When lanthanum nickel nitride (LaNiN) (P42/mmc) is calculated with PBEsol, the in-plane ρ_0 × λ (⊥ c) is 31.22 10⁻¹⁶ Ω m², the ρ_0 × λ (∥ c) is 30.39 10⁻¹⁶ Ω m², the polycrystalline Poisson's ratio ν (Hill average) is 0.344, the polycrystalline P-wave velocity is 5.244 km/s, the transverse wave speed c_T in a polycrystalline solid is 2.560 km/s and the θ_D^el is 340.0 K.
We ran PBEsol on LaLu3Se4F4 (Imm2) and found that its E_f is -2.8 eV per atom.
When strontium chloride (SrCl4) (P-1) is calculated with PBEsol, the bulk modulus K is 9 GPa.
When Ca8CoPt (Fm-3m) is calculated with r2SCAN, the calculated band-gap energy is 0.0 eV.
When GaSeCl (P21/m) is calculated with HSE06+D3, the cell volume per atom is 28 Å³ per atom.
We ran DD-RSH-CAM on Sr2BeN2 (I4/mmm) and found that its calculated band-gap energy is 2.4 eV.
When V3Cr (Fm-3m) (on the lattice of V3Mo) is calculated with r2SCAN (remark: doubtful), the magnetic moment is 0.4 Bohr magnetons per atom.
When intermetallic MgTiAuZn (F-43m) is calculated with PBEsol+SOC, the cell volume per atom is 16 Å³ per atom.
When intermetallic Mg2LiNi (P4/mmm) is calculated with PET-OMat-S (machine-learned potential), the bulk modulus K is 54 GPa.
We ran LDA (VWN) on D022 TaPt3 (I4/mmm) and found that its average DOS within approximately ±0.2 eV of the Fermi level is 0.402 states/eV per atom and its mean magnitude of the group velocity on the Fermi surface is 5.172 10⁵ m/s.
We ran r2SCAN+D3(BJ) on PoS2 (P-1) and found that its cell volume per atom is 27 Å³ per atom.
We ran HSE06 on TaNbNi (Ima2) and found that its E_f is -0.2 eV per atom.
We ran PET-MAD-S 1.6 (machine-learned potential) on InGa2B2Bi5 (R3m) and found that its C44 is 26.13 GPa, its polycrystalline Poisson's ratio ν (Hill average) is 0.268, its polycrystalline P-wave velocity is 3.218 km/s, its transverse wave speed c_T in a polycrystalline solid is 1.812 km/s and its θ_D^el is 196.4 K.
We ran TM on Zr2TiSiO8 (Imm2) and found that its hole conductivity effective mass (directional harmonic mean) is 1.780 m0.
We ran r2SCAN on RbCsMgBr3Cl (Imm2) and found that its E_f is -2.1 eV per atom.
We ran HLE16 on Mg2Mn2SeTe3 (P-4m2) (remark: not the ground state) and found that its hole conductivity effective mass (directional harmonic mean) is 0.561 m0 and its maximum local spin moment is 4.591 μ_B.